{"formula": "CrTiTe4", "sg": "C2/m", "xc": "the RPA on formation and cohesion (on r2SCAN's orbitals)", "cohesive energy E_coh from ACFDT-RPA [eV per atom]": 3.37}
{"formula": "Au3InBi2", "sg": "Cmcm", "xc": "r²SCAN", "G [GPa]": 18, "Young's modulus E [GPa]": 51.2}
{"formula": "post-perovskite Fe2O3", "sg": "Cmcm", "xc": "spin-polarised G0W0 from HSE06 (with PBEsol+U's spin-orbit coupling added)", "CBM spin splitting (G0W0+SOC, HSE06 starting point) [eV]": 0.24, "SOC-corrected G₀W₀ bandgap (HSE06 starting point) [eV]": 2.63, "separation between the CBM and the lowest empty d state in spin-orbit-corrected one-shot GW starting from HSE06 [eV]": 0.00}
{"formula": "AgSn3Te4", "sg": "P2/c", "xc": "HSE06", "calculated bandgap [eV]": 0.00}
{"formula": "AlSiCN(100)", "sg": "Pmn21", "xc": "r²SCAN", "surface energy γ [J m⁻²]": 2.59}
{"formula": "SiH", "sg": "P-3m1", "xc": "the RPA on formation and cohesion (on r2SCAN's orbitals)", "cohesive energy E_coh from ACFDT-RPA [eV per atom]": 3.34, "RPA energy of formation ΔE_f [eV per atom]": 0.06}
{"formula": "beta-B2O3", "sg": "Cmc21", "xc": "AFQMC on cohesion (with the RPA's size correction)", "E_coh (AFQMC) [eV per atom]": 6.65, "proportion of the cohesion energy arising from correlation effects [%]": 27, "experiment": "B2O3 (phase not stated): cohesive energy 3145.7 kJ/mol, or 6.5206 eV per atom (298 K, enthalpy of atomisation at 298.15 K)"}
{"formula": "IrSi", "sg": "Pm-3m", "xc": "r²SCAN", "formation energy [eV per atom]": -0.23, "experiment": "IrSi (Pnma): formation enthalpy -134 kJ/mol (298 K)"}
{"formula": "(S8)3(AsI3)", "sg": "R3m", "xc": "r2SCAN+rVV10", "formation energy [eV per atom]": -0.03}
{"formula": "Cs2LiYBr6", "sg": "Fm-3m", "xc": "r2SCAN+rVV10", "D_calc [g/cc]": 4.24, "ΔE vs. competing phases [meV/atom]": -16, "E_coh [eV per atom]": 3.74, "experiment": "Cs2LiYBr6 (Fm-3m): density 4.1 g/cm³ (Ce-doped scintillator, 6Li-enriched)"}
{"formula": "Zr2AuBe2", "sg": "P4/mbm", "xc": "r²SCAN", "formation energy [eV per atom]": -0.44}
{"formula": "Ca3Ag4Al5Si2", "sg": "Immm", "xc": "r²SCAN", "net magnetic moment μ [Bohr magnetons per atom]": 0.00}